At the optB88-vdW//r2SCAN+rVV10 level, an inhibitor layer of phenol (bound by phenol + OH* → C6H5O* + H2O) on non-crystalline SiO2 with 4.1 surface OH groups per square nanometer (1.45 nm² periodic slab model) (remark: r2SCAN+rVV10 missed its lab check on layers' densities and losses; one patch of a glass that a learned potential made; the slab has a lower form; this layer may not form) shows a saturation coverage θ_sat (filled until no sites remain or further molecules gain over 0.7 eV less than the first) of 4.1 molecules per nm². According to optB88-vdW//r2SCAN+rVV10, an inhibitor layer of CF3COOH (bound by CF3COOH → C2OF3* + O* + ½ H2) on bare (110) face of tungsten (1.48 nm² periodic slab model) (remark: r2SCAN+rVV10 missed its lab check on layers' densities and losses; the first product reacted further) has a saturation coverage θ_sat (filled until no sites remain or further molecules gain over 2.0 eV less than the first) of 3.4 molecules per nm². According to optB88-vdW//r2SCAN+rVV10, an inhibitor layer of isopropanol (bound by iPrOH + OH* → C3H7O* + H2O) on non-crystalline Al2O3 with 7.2 surface OH groups per square nanometer (1.11 nm² periodic slab model) (remark: r2SCAN+rVV10 missed its lab check on layers' densities and losses; one patch of a glass that a learned potential made; the slab has a lower form) has a saturation coverage θ_sat (filled until no sites remain or further molecules gain over 0.6 eV less than the first) of 3.6 molecules per nm². At the r2SCAN+rVV10 level, an inhibitor layer of benzotriazole (bound by benzotriazole → C6H5N3*) on bare (0001) face of ruthenium (1.57 nm² periodic slab model) (remark: this method missed its lab check on layers' densities and losses) shows a saturation coverage θ_sat (filled until no sites remain or further molecules gain over 2.1 eV less than the first) of 1.9 molecules per nm². According to optB88-vdW//r2SCAN+rVV10, an inhibitor layer of methanesulfonic acid (bound by MeSO3H + OH* → CH3SO3* + H2O) on amorphous HfO2 with 6.7 OH per nm² (1.19 nm² cell) (remark: r2SCAN+rVV10 missed its lab check on layers' densities and losses; one patch of a glass that a learned potential made) has a saturation coverage θ_sat (filled until no sites remain or further molecules gain over 1.2 eV less than the first) of 4.2 molecules per nm². At the optB88-vdW//r2SCAN+rVV10 level, an inhibitor layer of trimethoxy(propyl)silane (bound by Si(nPr)(OMe)3 + H* → SiC5H13O2* + CH4O) on TiN(111) capped by 1 ML O in the next-layer N positions, with one in three O bearing H (1.62 nm² periodic slab model) (remark: r2SCAN+rVV10 missed its lab check on layers' densities and losses) shows a saturation coverage θ_sat (filled until no sites remain or further molecules gain over 0.5 eV less than the first) of 1.8 molecules per nm². According to optB88-vdW//r2SCAN+rVV10, an inhibitor layer of benzaldehyde (bound by benzaldehyde → C7H5O* + ½ H2) on bare (110) face of molybdenum (1.54 nm² periodic slab model) (remark: r2SCAN+rVV10 missed its lab check on layers' densities and losses) has a saturation coverage θ_sat (filled until no sites remain or further molecules gain over 2.0 eV less than the first) of 2.6 molecules per nm². According to RPBE//r2SCAN+rVV10, an inhibitor layer of butanethiol (bound by BuSH → C4H9S* + ½ H2) on bare Cu(110) (1.08 nm² cell) (remark: r2SCAN+rVV10 missed its lab check on layers' densities and losses) has a saturation coverage θ_sat (filled until no sites remain or further molecules gain over 1.4 eV less than the first) of 4.6 molecules per nm². According to r2SCAN+rVV10, an inhibitor layer of benzotriazole (bound by benzotriazole + NH2* → C6H4N3* + NH3) on amorphous Si3N4 with surface densities of 4.3 NH2 and 4.3 NH per nm² (1.16 nm² periodic slab model) (remark: this method missed its lab check on layers' densities and losses; one patch of a glass that a learned potential made; the slab has a lower form) has a saturation coverage θ_sat (filled until no sites remain or further molecules gain over 0.6 eV less than the first) of 3.4 molecules per nm². According to r2SCAN+rVV10, an inhibitor layer of (dimethylamino)trimethylsilane (bound by SiMe3(NMe2) → SiC5H14N* + ½ H2) on bare (111) face of platinum (1.67 nm² periodic slab model) (remark: this method missed its lab check on layers' densities and losses) has a saturation coverage θ_sat (filled until no sites remain or further molecules gain over 0.8 eV less than the first) of 1.8 molecules per nm². According to rev-vdW-DF2//r2SCAN+rVV10, an inhibitor layer of trimethoxy(propyl)silane (bound by Si(nPr)(OMe)3 + H* → SiC5H13O2* + CH4O) on non-crystalline TiO2 with 4.1 surface OH groups per square nanometer (1.46 nm² periodic slab model) (remark: r2SCAN+rVV10 missed its lab check on layers' densities and losses; one patch of a glass that a learned potential made; sensitive to the site) has a saturation coverage θ_sat (filled until no sites remain or further molecules gain over 0.8 eV less than the first) of 2.0 molecules per nm². At the r2SCAN+rVV10 level, an inhibitor layer of bis(dimethylamino)dimethylsilane (bound by SiMe2(NMe2)2 → SiC6H17N2* + ½ H2) on bare (0001) face of cobalt (1.47 nm² periodic slab model) (remark: this method missed its lab check on layers' densities and losses; another form might fill its gaps) shows a saturation coverage θ_sat (filled until no sites remain or further molecules gain over 0.5 eV less than the first) of 0.7 molecules per nm². According to rev-vdW-DF2//r2SCAN+rVV10, an inhibitor layer of aniline (bound by aniline + OH* → C6H6N* + H2O) on non-crystalline Ta2O5 with 4.7 surface OH groups per square nanometer (1.27 nm² periodic slab model) (remark: r2SCAN+rVV10 missed its lab check on layers' densities and losses; one patch of a glass that a learned potential made; the full layer is unfavourable at 200 °C and 100 Pa; the slab has a lower form) has a saturation coverage θ_sat (filled until no sites remain or further molecules gain over 0.5 eV less than the first) of 3.9 molecules per nm².